Calculated properties

formula, space group, functional, remark, enthalpy of formation [eV per atom]
Ba3LaPb2, Immm, RPBE, doubtful: it includes the strain energy of another functional's geometry, -0.38
Zr2MoN3, P-3m1, PET-OMat-S (machine-learned potential), -, -1.27